Crystal	Symmetry	System	Theory	Remark	Core-level B 1s binding-energy shift (relative to the perfect crystal) [eV]
h-boron nitride	P63/mmc	carbon–hydrogen defect pair (C_N–H_i), at the measured lattice, charge 0, atom: B with 2 N at 1.44 Å and 1 C at 1.52 Å, 1.5 Å from the defect	PBEsol ΔSCF on r²SCAN geometries	such values missed their lab check, which had only other elements	-0.72